Ba3YRhO6 (space group R-3c) | DFT-r2SCAN | wavenumber of the most intense infrared band: 386 cm⁻¹ | IR intensity of the most intense mode: 1872 km/mol | total intensity of the IR-active modes: 7110 km/mol | highest polar LO phonon frequency: 562 cm⁻¹